DFT results

r2SCAN meta-GGA predicts that one impact of a neutral 25 eV H atom on fluorinated monoclinic HfO2(-111), with 18.3 F per nm² (incident along the normal, on a line that passes 1.14 Å from F 1.0 Å above the top and 1.30 Å from Hf 0.5 Å below the top, slab at 0 K, at the moment of the greatest force on the projectile) (remark: not checked against measurements; one trajectory, not a mean) has a relative potential energy (reference: substrate at rest, projectile far from the surface) of 14.54 eV.
LDA on r²SCAN geometries predicts that the coherent twin boundary on (111) in cubic AlAs (F-43m, #216) (a rotation twin, under 2% tensile biaxial strain in the plane) (remark: not checked against measurements) has a fault energy per unit area of 13.0 mJ/m².
r2SCAN meta-GGA gives the recoil ejection of H from the surface of α-cristobalite SiO2(101) with 4.9 single silanols per nm² (kick along the outward normal to the H atom, which has 1 H-O bond to the surface and is outermost, 1.63 nm² cell at 0 K) a r(H–O) of the bond to the substrate prior to the kick of 0.97 Å, a net atomic charge from Bader analysis of the H atom about to be kicked of 0.68 e and a mean Bader charge on the bonded O neighbors before the kick of -1.47 e.
LAK gives interstitial O atom in a symmetric Pt(111)/amorphous HfO<sub>2</sub>/Pt(111) structure (1.9 Å from the electrode's outer plane at interface 2, 9.9×10¹³ per cm²) (remark: one site in one model; includes a wider rearrangement of the stack; run without spin; only its sign was checked against measurements) a Δφ<sub>bn</sub> (positive if EWF rises) of 0.49 eV.
r²SCAN+rVV10 predicts that the etch step (*Si)(*SiH)2SiH + HF(g) + H2O(g) → (*Si)(*SiH)2SiF + H2(g) + H2O(g) (HF replacing H, with H2O as the proton's relay) on Si(110), with one H on each top Si atom (1.25 nm² cell) (remark: this method missed its lab check on barriers) has a ΔE‡ relative to the adsorbed reactants of 1.18 eV, a transition-state energy minus the sum of the isolated reactant energies of 0.47 eV and a reverse barrier from the adsorbed products of 1.76 eV.
HSE06 (partly with r²SCAN force constants) + T-matrix and Boltzmann transport gives O-site P in rhombohedral ZnInGaO<sub>4</sub> (R3m, #160) (ordered model, (3 Ga + 1 Zn)-coordinated O site, charge +1, P relaxed off the site, no free-carrier scattering, 1e20 defects/cm³, averaged over directions) (remark: the same calculation in r2SCAN missed its lab check on dopants that give free carriers; the defect's scattering is probably a little low; the real, disordered material conducts heat much less well) a phonon thermal conductivity k<sub>ph</sub> at 300 K for a Casimir length of 20 nm of 4.69 W/(m·K), a phonon thermal conductivity k<sub>ph</sub> at 300 K for a Casimir length of 100 nm of 7.59 W/(m·K) and a phonon thermal conductivity k<sub>ph</sub> at 300 K for a Casimir length of 1000 nm of 12.4 W/(m·K).
PBEsol + spin-orbit coupling + Landauer transport predicts that the [1-100]-tilt symmetric grain boundary on (11-27) in hcp-Hf (remark: the same calculation in r2SCAN missed its lab check; may depend on the cell's size) has a RA of 2.23 fΩ m², a mean electron reflectance of 56.2 % and a Landauer G/A of 0.2526 ×10¹⁵ S/m².
scalar-relativistic r²SCAN predicts that an isolated pair of neutral N and I atoms (lowest electronic state found, spin-unrestricted) has a ⟨S²⟩ at 0.2 Å of 0.00, a ⟨S²⟩ at 0.25 Å of 0.00, a ⟨S²⟩ at 0.3 Å of 0.00, a ⟨S²⟩ at 0.35 Å of 0.00, a ⟨S²⟩ at 0.4 Å of 2.01 and a ⟨S²⟩ at 0.45 Å of 2.01.
optB88-vdW//rev-vdW-DF2 predicts that the H-transfer step from adsorbed CH<sub>2</sub>C(CH<sub>2</sub>)NH to the Cu(111) surface, CH<sub>2</sub>C(CH<sub>2</sub>)NH* → CH<sub>2</sub>C(CH<sub>2</sub>)N* + H* (remark: the same calculation in rev-vdW-DF2 missed its lab check) has a forward activation barrier from the adsorbed reactant of 1.70 eV.
r²SCAN+rVV10 gives the (0001) surface of β-Si<sub>3</sub>N<sub>4</sub> at initial F and NH coverages of 6.0 and 6.0 nm⁻², respectively, after substitution of 3 F for each of 1.3 N atoms per nm² (1.50 nm² cell) (remark: a rebuilt layer, which a real surface needn't reach) a pre-modification mean Bader charge of surface Si that becomes bonded to 1 added F of 3.25 e, a post-modification mean Bader charge of surface Si bound to 1 added F of 3.29 e, a ⟨d(Si–N)⟩ of the intact back bonds before modification for surface Si bonded to 1 of the added F atoms of 1.719 Å and a mean d(Si–N) of intact back bonds, post-modification, surface Si with 1 added F of 1.707 Å.
r²SCAN-D4/SMD//B3LYP-D4 with no outer waters and a literature proton hydration energy predicts that the acid dissociation [WO(C<sub>6</sub>H<sub>4</sub>O<sub>2</sub>)(OH)<sub>2</sub>(H<sub>2</sub>O)] ⇌ [WO<sub>2</sub>(C<sub>6</sub>H<sub>4</sub>O<sub>2</sub>)(OH)(H<sub>2</sub>O)]⁻ + H⁺ in water (ligand, in any protonation state: catecholate) (remark: the same calculation in ωB97M-V/SMD missed its lab check; the method's mean absolute error on like measurements is 4.0 log units) has an acid ionization constant (pK_a) at 25 °C of 0.9.
HSE06 on r²SCAN+rVV10 geometries gives polar orthorhombic (Pca21) HfO2 with Ca on 9.38% of the cation sites and compensating vacancies on 4.69% of the O sites (stress-free, one quasi-random Hf29Ca3O61 cell, uniform polarization reversal through the tetragonal structure) (remark: not checked against measurements; the polar phase is strongly distorted; a more distorted form of the stress-free polar phase is lower; the tetragonal structure is distorted; the reversed state isn't stable) an E<sub>b</sub> to reach the tetragonal phase of 8.2 meV per formula unit.
LAK on r²SCAN geometries predicts that a Ga atom (neighbours O at 1.83, 1.86 and 1.91 Å; nearest metal Ga at 2.74 Å; 1.73 Å from the defect) with the most spin in its sphere at an O vacancy (charge +1; the missing O was bonded to 3 Ga; nearest metals Ga at 1.7 Å, Ga at 1.7 Å, Ga at 1.8 Å, Ga at 3.7 Å and Ga at 3.7 Å) in Ga<sub>2</sub>O<sub>3</sub> in the amorphous phase (remark: a learned potential made the glass; this form is never the stable one in HSE06) has a s-orbital spin population in the atom's PAW sphere of 0.076 electrons, a p component of the local spin magnetization in the PAW sphere of 0.088 electrons and a d contribution to the atomic spin moment inside the PAW sphere of 0.015 electrons.
HSE06 on r²SCAN geometries predicts that an In atom (bonded to 6 O; to 5 O without the defect; 4.00 Å from the defect) at an O vacancy holding one H (charge +1; as H on metal; the missing O was bonded to 3 Ga; nearest metals Ga at 2.0 Å, Ga at 2.2 Å, Ga at 2.7 Å, Ga at 3.0 Å and Ga at 3.3 Å) in amorphous In-Ga oxide (In:Ga = 1:5) (remark: such values missed their lab check, which had only other elements; a learned potential made the glass; includes a lasting rearrangement of the glass) has a C_Q (e²qQ/h) of ¹¹⁵In of 221 MHz.
LAK on r²SCAN geometries gives an O atom (bonded to 2 In and 1 Ga; 3.07 Å from the defect) at interstitial H (charge -1; as a hydroxyl; nearest metals In at 2.6 Å, In at 2.7 Å, In at 3.0 Å, In at 3.0 Å and In at 3.1 Å) in amorphous In-Ga-Zn oxide (In:Ga:Zn = 3:1:2) (remark: such values missed their lab check; a learned potential made the glass; the structure isn't a minimum in HSE06; it may ionize in a larger cell; metals trap two of the electrons, and in HSE06 such forms are almost never as stable as charge +1; includes a lasting rearrangement of the glass) an oxygen-17 quadrupolar coupling C_Q of 5.59 MHz.
CCSD(T)//ωB97X-D3(BJ) gives the gas-phase ion-pair dissociation e⁻ + AlCl2(NCO) → AlCl(NCO)⁺ + Cl⁻ + e⁻ (remark: not checked against measurements) a thermochemical reaction threshold ΔE(0 K) of 9.21 eV.